DFT results

| formula | system | method | remark | result |
|---|---|---|---|---|
| 3-atom Pt cluster on the bare ZrN(100) surface | lowest-energy structure found, unreacted with the surface | r2SCAN+rVV10 | this method missed its lab check | energy released per atom when isolated adatoms aggregate into the cluster (positive if exothermic) 0.31 eV; E/atom above the bulk metal 0.49 eV; cohesive energy per atom of the adsorbed cluster, including its bonding to the surface, vs. free atoms (positive = bound) 5.62 eV |
| Ni3/MoS₂ monolayer, freestanding, with 1 in 16 top S atoms vacant | lowest-energy structure found, unreacted with the surface | rev-vdW-DF2 | the same calculation in r2SCAN+rVV10 missed its lab check; each separated part has a vacancy of its own | energy released per atom when isolated adatoms aggregate into the cluster (positive if exothermic) -0.42 eV; energy to remove one atom from the cluster as an isolated adatom -0.13 eV |
| 4-atom cluster of silver on an α-cristobalite SiO₂(101) slab terminated with 4.9 single silanols nm⁻² | lowest-energy structure found, unreacted with the surface | rev-vdW-DF2 | the same calculation in r2SCAN+rVV10 missed its lab check | energy released per atom when isolated adatoms aggregate into the cluster (positive if exothermic) 1.19 eV; E/atom above the bulk metal 1.35 eV; cohesive energy per atom of the adsorbed cluster, including its bonding to the surface, vs. free atoms (positive = bound) 1.41 eV; fragmentation energy into adsorbed clusters of 2 and 2 atoms 0.69 eV |
| 3-atom Fe cluster on the bare TiN(100) surface | lowest-energy structure found, unreacted with the surface | r2SCAN+rVV10 | this method missed its lab check | energy released per atom when isolated adatoms aggregate into the cluster (positive if exothermic) 0.48 eV; energy to remove one atom from the cluster as an isolated adatom 0.87 eV; E/atom above the bulk metal 1.81 eV; cohesive energy per atom of the adsorbed cluster, including its bonding to the surface, vs. free atoms (positive = bound) 3.07 eV |
| adsorbed Re cluster of size n = 5 on W(110) | lowest-energy structure found, unreacted with the surface | RPBE | the same calculation in r2SCAN+rVV10 missed its lab check | energy released per atom when isolated adatoms aggregate into the cluster (positive if exothermic) 0.11 eV; energy to remove one atom from the cluster as an isolated adatom 0.24 eV; E/atom above the bulk metal 0.68 eV; cohesive energy per atom of the adsorbed cluster, including its bonding to the surface, vs. free atoms (positive = bound) 6.36 eV; fragmentation energy into adsorbed clusters of 3 and 2 atoms 0.67 eV |
| 2-atom Co cluster on Ru(0001), with a full layer of H in fcc hollows | lowest energy found, reactions with the surface allowed | RPBE | the same calculation in r2SCAN+rVV10 missed its lab check; it reacts with the surface, and a lower structure may well be missing | energy released per atom when isolated adatoms aggregate into the cluster (positive if exothermic) 0.71 eV; E/atom above the bulk metal 1.12 eV; cohesive energy per atom of the adsorbed cluster, including its bonding to the surface, vs. free atoms (positive = bound) 3.24 eV |
| a 2-atom Ru cluster on Si(100)-(2×1), with one Cl on each dimer atom | lowest form found, including any reaction with the surface | r2SCAN+rVV10 | this method missed its lab check; an atom lies within the surface; may include a change of the surface itself; includes the cost of raising sunken adatoms to the surface; it reacts with the surface, and a lower structure may well be missing | energy released per atom when isolated adatoms aggregate into the cluster (positive if exothermic) 0.43 eV |
| supported Rh_6 cluster on hydroxylated α-Al₂O₃(0001) at a bridging-OH density of 15.3 nm⁻² | lowest-energy structure found, unreacted with the surface | rev-vdW-DF2 | the same calculation in r2SCAN+rVV10 missed its lab check | energy released per atom when isolated adatoms aggregate into the cluster (positive if exothermic) 2.23 eV; energy to remove one atom from the cluster as an isolated adatom 2.73 eV; E/atom above the bulk metal 2.51 eV; cohesive energy per atom of the adsorbed cluster, including its bonding to the surface, vs. free atoms (positive = bound) 3.60 eV; fragmentation energy into adsorbed clusters of 4 and 2 atoms 4.02 eV; fragmentation energy into adsorbed clusters of 3 and 3 atoms 4.23 eV |
| Ag_5 on bare wz-ZnO(101̄0) | lowest-energy structure found, unreacted with the surface | DFT (PBEsol) | the same calculation in r2SCAN+rVV10 missed its lab check | energy released per atom when isolated adatoms aggregate into the cluster (positive if exothermic) 0.99 eV; energy to remove one atom from the cluster as an isolated adatom 1.25 eV; E/atom above the bulk metal 0.91 eV; cohesive energy per atom of the adsorbed cluster, including its bonding to the surface, vs. free atoms (positive = bound) 2.17 eV; fragmentation energy into adsorbed clusters of 3 and 2 atoms 0.86 eV |
| 2-atom Ti cluster on the bare GaAs(110) surface | lowest energy found, reactions with the surface allowed | DFT (PBEsol) | the same calculation in r2SCAN+rVV10 missed its lab check; it reacts with the surface, and a lower structure may well be missing | energy released per atom when isolated adatoms aggregate into the cluster (positive if exothermic) 0.64 eV; E/atom above the bulk metal 0.74 eV; cohesive energy per atom of the adsorbed cluster, including its bonding to the surface, vs. free atoms (positive = bound) 5.08 eV |
| a 2-atom Sn cluster on Cu(111) | lowest form found, unreacted with the surface | DFT (PBEsol) | the same calculation in r2SCAN+rVV10 missed its lab check | energy released per atom when isolated adatoms aggregate into the cluster (positive if exothermic) 0.19 eV; energy to remove one atom from the cluster as an isolated adatom 0.37 eV |
| adsorbed nickel cluster of 5 atoms on clean distorted cubic TaN(100) | lowest-energy structure found, unreacted with the surface | RPBE | the same calculation in r2SCAN+rVV10 missed its lab check; a soft, vacancy-free slab, unlike the real crystal | energy released per atom when isolated adatoms aggregate into the cluster (positive if exothermic) 0.60 eV; energy to remove one atom from the cluster as an isolated adatom 0.89 eV; E/atom above the bulk metal 0.81 eV; cohesive energy per atom of the adsorbed cluster, including its bonding to the surface, vs. free atoms (positive = bound) 3.33 eV; fragmentation energy into adsorbed clusters of 3 and 2 atoms 1.05 eV |
| a 2-atom Mn cluster on bare monoclinic HfO2(-111) | lowest form found, unreacted with the surface | DFT (PBEsol) | the same calculation in r2SCAN+rVV10 missed its lab check; rests on an intact structure that is metastable against reacting with the surface | energy released per atom when isolated adatoms aggregate into the cluster (positive if exothermic) 0.44 eV; energy to remove one atom from the cluster as an isolated adatom 0.87 eV |
| Sb_5 cluster on monolayer WSe₂ | lowest-energy structure found, unreacted with the surface | DFT (PBEsol) | the same calculation in r2SCAN+rVV10 missed its lab check | energy released per atom when isolated adatoms aggregate into the cluster (positive if exothermic) 2.30 eV; energy to remove one atom from the cluster as an isolated adatom 1.70 eV; cohesive energy per atom of the adsorbed cluster, including its bonding to the surface, vs. free atoms (positive = bound) 2.54 eV; fragmentation energy into adsorbed clusters of 3 and 2 atoms 2.50 eV |
| Nb_2 on one layer of hexagonal BN (h-BN) | lowest-energy structure found, unreacted with the surface | rev-vdW-DF2 | the same calculation in r2SCAN+rVV10 missed its lab check | energy released per atom when isolated adatoms aggregate into the cluster (positive if exothermic) 2.17 eV; energy to remove one atom from the cluster as an isolated adatom 4.34 eV; E/atom above the bulk metal 4.12 eV |
| adsorbed Al cluster of size n = 4 on Ag(111) | lowest-energy structure found, unreacted with the surface | RPBE | the same calculation in r2SCAN+rVV10 missed its lab check | energy released per atom when isolated adatoms aggregate into the cluster (positive if exothermic) 0.60 eV; energy to remove one atom from the cluster as an isolated adatom 0.97 eV; E/atom above the bulk metal 0.53 eV; cohesive energy per atom of the adsorbed cluster, including its bonding to the surface, vs. free atoms (positive = bound) 2.63 eV; fragmentation energy into adsorbed clusters of 2 and 2 atoms 1.12 eV |